Calculated properties

formula, space group, case, method, remark, magnetization M [μ_B/atom], measured
Ni₅Au, P4/mmm, -, HSE, -, 0.76, -
RuTiAl, I4mm, -, r2SCAN-L, -, 0.31, -
PbMoF6, R-3, -, vdW-DF, doubtful: it relaxed to a cell whose proportions differ from the given one's by over 8%, 0.25, -
PtPdCo2Ni2, Imm2, -, WC, -, 0.92, -
NdCoSi₃, I4mm, -, PBEsol+U, -, 0.62, -
ScRhNiLi, F-43m, on the lattice of ScRhNiZn, GGA-PBEsol, -, 0.00, -
L12 Ni₃Co, -, -, PBEsol+SOC, -, 0.90, "Co0.25Ni0.75 (alloy, fcc, Fm-3m): saturation moment per atom = 0.876 μB (298 K)"
MnFeO₃, R3, -, HSE, -, 0.80, -